Simulation summary

[PBEsol] In3GaNAs3(010) (Cm), d_slab = 10.1 Å: surface energy per unit area = 0.44 J/m^2
[PET-OMAD-S (machine-learned potential)] Ir5Pt (P4/mmm), (110) surface, 7.7 Å film: surface energy per unit area = 2.92 J/m^2
[PET-MAD-S 1.6 (machine-learned potential)] La2Cu3Si(10-10) (P6_3/mmc), d_slab = 4.8 Å: surface energy per unit area = 1.03 J/m^2
[LDA] Cs2Zn2STe2(110) (C2/m), d_slab = 8.2 Å (remark: doubtful: it includes the strain energy of another functional's geometry): surface energy per unit area = 0.28 J/m^2
[r2SCAN] SrAuAg2(11-20) (R3m), d_slab = 4.7 Å: surface energy per unit area = 0.77 J/m^2
[HSE06] Cd3Zn2SSe4(11-20) (R3m), d_slab = 6.2 Å: surface energy per unit area = 0.35 J/m^2
[PET-OMAD-S (machine-learned potential)] AlBiS2(11-20) (R-3m), d_slab = 7.0 Å: surface energy per unit area = 0.42 J/m^2
[SevenNet-l3i5 (machine-learned potential)] ordered Hf0.75Zr0.25C(110) (P4/mmm), d_slab = 11.6 Å: surface energy per unit area = 1.92 J/m^2
[PBEsol] Au5Zn2Ga2(110) (C2/m), d_slab = 7.8 Å: surface energy per unit area = 0.69 J/m^2
[r2SCAN] Ni7GaAs2 (I4/mmm), (100) surface, 5.4 Å film (remark: doubtful: the cells may differ in a second way, such as a distortion that only some of them made, so their differences needn't come from the stated change): surface energy per unit area = 1.67 J/m^2
[PET-OMAD-S (machine-learned potential)] ordered Sn0.5Ge3.5C(100) (I-4m2), d_slab = 7.4 Å: surface energy per unit area = 0.76 J/m^2
[r2SCAN] Cd2SPo(110) (I-42d), d_slab = 8.9 Å: surface energy per unit area = 0.29 J/m^2
[HSE06] HfPd5Cu2(100) (I4/mmm), d_slab = 8.0 Å (remark: doubtful: it includes the strain energy of another functional's geometry): surface energy per unit area = 1.66 J/m^2
[HSE06] Ga2SiS(110) (I-42d), d_slab = 5.9 Å: surface energy per unit area = 0.75 J/m^2
[PET-MAD-S 1.6+D3(BJ) (machine-learned potential)] MgCdSTe(11-20) (R3m), d_slab = 6.5 Å: surface energy per unit area = 0.49 J/m^2
[PET-MAD-S 1.6 (machine-learned potential)] TaRu3Al2(110) (P4/mmm), d_slab = 6.5 Å: surface energy per unit area = 2.74 J/m^2
[HSE06] MnB4(010) (Pnnm), d_slab = 10.7 Å (remark: doubtful: it includes the strain energy of another functional's geometry): surface energy per unit area = 4.12 J/m^2
[HSE06] Ca2MgPAs(010) (Cmc2_1), d_slab = 7.9 Å: surface energy per unit area = 0.91 J/m^2
[HSE06] MgLa2Co2(010) (C2/m), d_slab = 11.4 Å (remark: doubtful: it includes the strain energy of another functional's geometry): surface energy per unit area = 0.87 J/m^2
[r2SCAN] Sc4AgIn2Ga(10-10) (R-3m), d_slab = 4.2 Å: surface energy per unit area = 1.26 J/m^2
[r2SCAN] Ba2Sr2Ca3(100) (P-1), d_slab = 7.7 Å: surface energy per unit area = 0.47 J/m^2
[PBEsol] ZrBi(100) (P4/nmm), d_slab = 11.9 Å: surface energy per unit area = 1.32 J/m^2
[r2SCAN] Sc2InN(001) (Cmcm), d_slab = 11.2 Å: surface energy per unit area = 1.08 J/m^2
[r2SCAN] HgSbTeI(010) (Cm), d_slab = 4.2 Å: surface energy per unit area = 0.18 J/m^2